First-principles data

Task: estimate the BEEF-vdW result for SnPbBe2SeTe3 [Pm] (remark: doubtful: the gap is so narrow that the bands may be inverted).
Answer: directional harmonic mean hole mass ⟨1/mh*⟩⁻¹ 0.290 m₀